Calculated properties

Al2AsSb [P3m1], -2% biaxial strain in the (0001) plane; r2SCAN; minimum optical phonon frequency ω_min at the Γ point (imaginary modes negative): 36.52 1/cm
Sn₂ZnMgO₆ [R3], biaxial ε∥ = -1.5%, (0001) plane; PBEsol; unit cell dimension a: 5.210 angstrom; lattice constant c: 14.27 angstrom; theoretical density: 6.282 g/cm^3; average nearest-neighbor distance: 2.022 angstrom; minimum distance from Sn to its nearest neighbors: 2.021 angstrom; maximum distance from Sn to its first-shell neighbors: 2.138 angstrom
Ta₄HfC₅ [Immm], -1% [001] uniaxial strain; LAK; density of states within about 0.2 eV of the Fermi energy: 0.241 states/eV per atom
MgCdGe2O4 [R3m]; vdW-DF-C09; effective mass of electrons: 0.54 m_0
ordered Cd₀.₅Zn₀.₅O [R-3m]; LDA; density of states within about 0.2 eV of the Fermi energy: 0.174 states/eV per atom
VCo2Si [Fm-3m]; AM05; density of states within about 0.2 eV of the Fermi energy: 1.252 states/eV per atom; Fermi velocity averaged over the Fermi surface: 1.810 10⁵ m/s; spin polarisation near the Fermi level: -5.85 %; max. atomic spin moment ms: 0.873 μB
LiCdPO4 [Pnma], -2.25% uniaxial strain along [100], other dimensions held; PBEsol; average nearest-neighbor distance: 1.720 angstrom; minimum distance from O to its nearest neighbors: 1.533 angstrom; maximum distance from O to its first-shell neighbors: 1.566 angstrom
Sn₂BiNaO₆ [R3], P = 4 GPa; LDA; V/N: 12.3 A^3/atom
Sn₄C₃Ge [P3m1], biaxial ε∥ = -0.75%, (11-20) plane; PBEsol; density of states within about 0.2 eV of the Fermi energy: 0.244 states/eV per atom; strain energy: 1.170 meV atom⁻¹; mean in-plane normal stress in the tension-positive convention: -1.059 GPa
RbAu2Br3 [Cmcm]; PET-OMAD-S (machine-learned potential) (remark: without LO-TO splitting); highest-frequency Γ mode without LO–TO splitting: 208 1/cm
ordered W₀.₂₅Mo₀.₇₅O₃ [Pm], biaxial ε∥ = -1.5%, (001) plane; rev-vdW-DF2; unit cell dimension a: 3.811 angstrom; unit-cell parameter b: 3.666 angstrom; lattice constant c: 14.53 angstrom; theoretical density: 5.432 g/cm^3; average nearest-neighbor distance: 1.775 angstrom; minimum distance from W to its nearest neighbors: 1.710 angstrom
TiSiC₂ [P3m1], P3m1 chemical order, 38% hetero-pairs; r2SCAN (remark: doubtful: it includes the strain energy of another functional's geometry); formation energy: -0.26 eV/atom